DFT results

Calculations on Sr4PSbCl2 in P2/m with r²SCAN yield an isotropic shear modulus μ (Hill approximation) of 17.08 GPa, a VRH-averaged elastic modulus E of 42.83 GPa, a Poisson's ratio (Voigt–Reuss–Hill average) of 0.254, a speed of sound (longitudinal, polycrystalline) of 3.761 km s⁻¹, a transverse wave speed cT in a polycrystalline solid of 2.161 km s⁻¹ and a Debye temperature from elastic constants of 223.7 K.

With PET-OMat-S (machine-learned potential), we obtain for TaCu5 in P4/mmm an isotropic shear modulus μ (Hill approximation) of 45.45 GPa, a VRH-averaged elastic modulus E of 123.6 GPa, an elastic tensor component C11 of 211.6 GPa, an elastic tensor component C12 of 117.7 GPa, an elastic tensor component C13 of 134.9 GPa and an elastic tensor component C33 of 148.6 GPa.

With BEEF-vdW, we obtain for CuIn₄AlSe₈ in P4̄2m an isotropic shear modulus μ (Hill approximation) of 16.26 GPa, a VRH-averaged elastic modulus E of 40.59 GPa, an elastic tensor component C11 of 40.79 GPa and an elastic tensor component C12 of 20.54 GPa.

Calculations on Hg₂ZnCd₃S₂Se₄ in P1 with PET-OMat-S+D3(BJ) (machine-learned potential) yield an isotropic shear modulus μ (Hill approximation) of 16.21 GPa, a VRH-averaged elastic modulus E of 44.17 GPa, a highest Gamma-point phonon wavenumber of the calculated cell of 284.5 cm⁻¹, a HgZn₂SSe₂–HgCd₂SSe₂ mixing energy (Cm endmembers as reference) of 2.261 meV atom⁻¹, a Poisson's ratio (Voigt–Reuss–Hill average) of 0.362 and a speed of sound (longitudinal, polycrystalline) of 3.495 km s⁻¹.

With EAM (force field), we obtain for CoPt3Cu5 in Fmm2 an isotropic shear modulus μ (Hill approximation) of 49.46 GPa, a VRH-averaged elastic modulus E of 135.3 GPa, a highest Gamma-point phonon wavenumber of the calculated cell of 246.0 cm⁻¹, a Co₄Cu₅–Pt₄Cu₅ mixing energy (I4/mmm endmembers as reference) of -17.54 meV atom⁻¹, a Poisson's ratio (Voigt–Reuss–Hill average) of 0.367 and a speed of sound (longitudinal, polycrystalline) of 4.018 km s⁻¹.

With MACE-MPA-0 (machine-learned potential), we obtain for CrMn₂C in Cmcm an isotropic shear modulus μ (Hill approximation) of 97.97 GPa, a VRH-averaged elastic modulus E of 254.6 GPa, a Poisson's ratio (Voigt–Reuss–Hill average) of 0.299, a speed of sound (longitudinal, polycrystalline) of 6.595 km s⁻¹, a transverse wave speed cT in a polycrystalline solid of 3.530 km s⁻¹ and a Debye temperature from elastic constants of 560.5 K.

With GGA-PBEsol, we obtain for NaInAs in P1̄ an isotropic shear modulus μ (Hill approximation) of 13.03 GPa, a VRH-averaged elastic modulus E of 34.15 GPa, a Poisson's ratio (Voigt–Reuss–Hill average) of 0.311, a speed of sound (longitudinal, polycrystalline) of 3.271 km s⁻¹, a transverse wave speed cT in a polycrystalline solid of 1.714 km s⁻¹ and a Debye temperature from elastic constants of 191.3 K.

Calculations on In₃Cu₂Co₂Sb₃ in P3m1 with MACE-MPA-0 (machine-learned potential) yield an isotropic shear modulus μ (Hill approximation) of 25.36 GPa, a VRH-averaged elastic modulus E of 67.97 GPa, an elastic tensor component C11 of 102.8 GPa, an elastic tensor component C12 of 58.96 GPa, an elastic tensor component C13 of 55.65 GPa and an elastic tensor component C33 of 91.94 GPa.